Calculated properties

orthorhombic nickel monosilicide (Pnma), ruthenium dopant on a nickel site (Ru$_\text{Ni}$); LAK + defect scattering theory (remark: not checked against measurements); residual resistivity in the dilute limit (averaged over directions) 10.2 μΩ cm per at.%
complex formation step NH$_3$ + [Co(NH$_3$)$_4$(H$_2$O)$_2$]³⁺ ⇌ [Co(NH$_3$)$_5$(H$_2$O)]³⁺ + H$_2$O in aqueous medium; DLPNO-CCSD(T)/CBS//B3LYP-D4 plus ωB97M-V/SMD solvation with no outer waters (remark: the same calculation in ωB97M-V/SMD missed its lab check; the method's mean absolute error on like measurements is 9.5 log units); log10 of the binding constant at 25 °C 9.0
amorphous InGaO_x (In/Ga = 1/1), O atom (bonded to 1 In and 3 Ga; 3.56 Å from the defect) at interstitial H (charge +1; as a hydroxyl; nearest metals Ga at 2.4 Å, In at 2.7 Å, Ga at 3.0 Å, Ga at 3.0 Å and In at 3.1 Å); r2SCAN meta-GGA (remark: such values missed their lab check; a learned potential made the glass); quadrupole coupling C_Q of ¹⁷O -2.95 MHz; field-gradient asymmetry η 0.85
clean C54-TiSi$_2$(001), C atom (in C4H10N; bonded to 3 H and C, and to Ti of the surface) of reacted Ta(NtBu)(NEt2)3 (split into C12H29N3Ta (on Si and Ti) and C4H10N (on Si and Ti)), adsorbed at an areal density of 0.64/nm²; r²SCAN ΔSCF on r²SCAN+rVV10 geometries (remark: its lab check passed, but had no case like this; the thin slab distorts; the surface is metastable, as it has a lower form; other products may be lower); core-level C 1s binding energy (from the Fermi level, calibrated to one measured line) 285.30 eV
cubic nickel monoaluminide (Pm$\bar{3}$m), interstitial phosphorus diffusion, p(P2) = 1 bar, dilute-solution approximation, compound formation neglected; RPBE + harmonic transition-state theory on rescaled r²SCAN geometries and vibrations (remark: not checked against measurements); log10 of the permeability in atoms/(m s) (100 °C) -26.6; log10 of the permeability in atoms/(m s) (400 °C) -6.8; log10 of the permeability in atoms/(m s) (800 °C) 2.3
monoclinic ScAl$_7$N$_8$ (Cm), oxygen dopant on a nitrogen site (O$_\text{N}$), ordered alloy, 2a site coordinated by 3 Al and 1 Sc at an average distance of 1.92 Å; r2SCAN meta-GGA; Bader charge of the O atom (defect charge +1) -1.71 e
cubic Sc2O3 (Ia-3), interstitial H, in its lowest form at each charge; r2SCAN meta-GGA (remark: not checked against measurements); relaxation volume (charge +1, Fermi level at the valence band top) 2.6 Å³; relaxation volume (charge +1, Fermi level at the conduction band bottom) 3.9 Å³; slope of the formation energy with tensile biaxial strain in the (001) plane (charge +1, Fermi level at the valence band top, minimum over orientations) -49 meV/%; slope of the formation energy with tensile biaxial strain in the (001) plane (charge +1, Fermi level at the valence band top, maximum over orientations) 3 meV/%; slope of the formation energy with tensile strain under uniaxial stress along [110] (charge +1, Fermi level at the valence band top, minimum over orientations) -29 meV/%; slope of the formation energy with tensile strain under uniaxial stress along [110] (charge +1, Fermi level at the valence band top, maximum over orientations) 11 meV/%
gas-phase electron-impact dissociative ionization Sb(OH) + e⁻ → OH⁺ + Sb + 2e⁻; ωB97M-V//ωB97X-D3(BJ) (remark: not checked against measurements); thermochemical threshold energy at 0 K 16.03 eV
V3B2 (P4/mbm), (110) top surface, current in that plane and perpendicular to [001], single crystal with fully diffuse surfaces; r²SCAN + a Boltzmann size-effect model (remark: not checked against measurements; its bulk resistivity comes from a calculation that missed its lab check); square-wire resistivity at 295 K (5 nm wide) 52.3 μΩ cm; square-wire resistivity at 295 K (10 nm wide) 31.9 μΩ cm; square-wire resistivity at 295 K (20 nm wide) 21.5 μΩ cm
gas-phase reaction ZnI2 → ZnI + I; a collision-limit estimate on ωB97M-V//PBE0-D3(BJ) (remark: not checked against measurements); log10 of an upper bound on the high-pressure rate constant in s⁻¹ (200 °C) -16.1; log10 of an upper bound on the high-pressure rate constant in s⁻¹ (300 °C) -10.3; log10 of an upper bound on the high-pressure rate constant in s⁻¹ (400 °C) -6.3
monoclinic boron carbide (Cm), antimony dopant on a carbon site (Sb$_\text{C}$), Wyckoff 2a site with 6 B neighbours, mean distance 1.74 Å, chemical potentials set to the elemental phases; HSE06 hybrid DFT (remark: not checked against measurements); formation energy with Fermi level in mid gap 6.28 eV; most stable charge with Fermi level in mid gap 1 e; formation energy with Fermi level at valence band top (charge +1) 4.38 eV; formation energy with Fermi level at valence band top (charge -1) 10.17 eV
monoclinic hafnium oxide, interstitial boron (B$_\text{i}$), total magnetic moment 0 μB for q = +3 and 1 μB for q = +2, metastable configuration at q = +2; HSE06 hybrid DFT (remark: one charge is never the lowest (negative U)); transition level above valence band (+3/+2) 5.01 eV; transition level below conduction band (+3/+2) 0.71 eV
gas-phase dissociative electron attachment e⁻ + SiF(OMe)2 → SiF(OMe)⁻ + OCH3; PBE0-D3(BJ)//ωB97X-D3(BJ) (remark: not checked against measurements); thermochemical threshold energy at 0 K 2.64 eV
the third transition state in the aqueous oxidation of the Ge-Si bond of Ge(OSiH3)(SiH3)2-SiH3 (a cluster model of SiGe under its native oxide) by HO2⁻, 3 further explicit waters, etchant at 1 mol/L, multistep oxidation; at this point: Ge-O forms, Ge-Si breaks, O-O breaks and H transfer; B3LYP-D4/C-PCM; Ge-Si distance (bond to the leaving group) 2.840 Å; magnitude of the imaginary frequency 82 cm-1; Ge-O distance (forming bond) 2.690 Å; angle between the forming bond and the bond to the leaving group 36 degrees
Rh_Pt in free-standing monolayer 1T-PtSe$_2$; HSE06 hybrid DFT (remark: such values missed their lab check); transition level above valence band (+1/0) -0.18 eV; transition level below conduction band (+1/0) 2.16 eV; transition level relative to the vacuum level (+1/0) -6.31 eV; transition level above valence band (0/-1) 0.54 eV; transition level below conduction band (0/-1) 1.43 eV; transition level relative to the vacuum level (0/-1) -5.59 eV
clean ruthenium (0001) surface, (2,4-dimethylpentadienyl)(ethylcyclopentadienyl)ruthenium adsorbed on a full inhibitor layer of aniline (bound by aniline → C6H6N* + ½ H2; 1.9 per nm²), less one molecule per cell,, supercell area of 1.57 nm²; rev-vdW-DF2//r²SCAN+rVV10 (remark: not checked against measurements); molecular adsorption energy (negative if bound) -1.06 eV
Pca2₁ Hf$_{0.5}$Zr$_{0.5}$O$_2$ with 6.25% Si on the cation sites, lattice-matched to the polar phase's (001) plane under +1% biaxial strain, own minimum-energy orientation, cation disorder from a single Hf$_{15}$Zr$_{15}$Si$_2$O$_{64}$ SQS; HSE06 on r²SCAN+rVV10 geometries (remark: not checked against measurements); energy relative to the monoclinic film 58.5 meV per formula unit
gas-phase silylation reaction RhCl3 + SiH4 → Rh(SiH3)Cl2 + HCl; ωB97X-D3(BJ) (remark: a ground state's spin is unsure); transition-state entropy at 298 K and 1 bar (relative to the separated reactants, triplet path) -120.6 J/(mol K); zero-point contribution to the transition-state enthalpy (relative to the separated reactants, triplet path) 0.2 kJ/mol
Cu(CH3N(CH3)CH2C(CH3)O)(dmap) adsorbed on Al-terminated θ-CuAl2(001), dmap: 1-dimethylamino-2-propoxide; rev-vdW-DF2 (remark: a bond is so stretched that an adsorbate may be little more than its pieces; some starts fell apart, so it may be short-lived); longest C-O bond length within the adsorbate 1.50 Å; longest C-N bond length within the adsorbate 1.51 Å; Cu-N bond length within the adsorbate 2.12 Å
ZrO$_2$ (polar orthorhombic, Pca2_1) with La on 6.25% of cation sites and O-site vacancies of which 1.56% of O sites are compensating and 1.56% uncompensated, fully relaxed Zr$_{30}$La$_2$O$_{62}$ supercell, one special quasi-random structure; r²SCAN+rVV10 (remark: not checked against measurements; the gap is narrow, which makes responses unsure); Hill bulk modulus 193 GPa; Hill shear modulus 97 GPa
SiHBr3 adsorbed on W(110); rev-vdW-DF2 (remark: some starts fell apart, so it may be short-lived); shortest bond from adsorbate Br to surface W 2.80 Å; longest Br-Si bond length within the adsorbate 2.28 Å; Si-H bond length within the adsorbate 1.49 Å
beta-silicon nitride, yttrium dopant on a silicon site (Y$_\text{Si}$), Δμ$_i$ = 0 for all elements, relative to the elemental phases; HSE06 hybrid DFT (remark: a hybrid suits this metal reservoir poorly; not checked against measurements); formation energy with Fermi level in mid gap 1.63 eV; most stable charge with Fermi level in mid gap -1 e; formation energy with Fermi level at valence band top (charge 0) 3.75 eV; formation energy with Fermi level at valence band top (charge -1) 4.52 eV
L12 ScGa$_3$, orientation-averaged, single crystal, diffuse surface scattering (p = 0); r²SCAN + a Boltzmann size-effect model (remark: not checked against measurements; its bulk resistivity comes from a calculation that missed its lab check); square-wire resistivity at 295 K (5 nm wide) 30.9 μΩ cm; square-wire resistivity at 295 K (10 nm wide) 21.6 μΩ cm; square-wire resistivity at 295 K (20 nm wide) 16.9 μΩ cm; square-wire resistivity at 295 K (50 nm wide) 14.2 μΩ cm
substitutional nitrogen impurity (N_O) in low-density (5.24 g cm⁻³) amorphous InGaZnO$_4$, at an O position whose bonds measured 1.81 and 1.85 Å to Ga and 2.01 Å to Zn before the defect was introduced; HISS (remark: a learned potential made the glass; not checked against measurements, and a related check on crystals missed; one site in one model; may include the glass's own relaxation; includes a lasting rearrangement of the glass); transition level below conduction band (+1/-1) 1.31 eV; transition level above valence band (+1/-1) 2.07 eV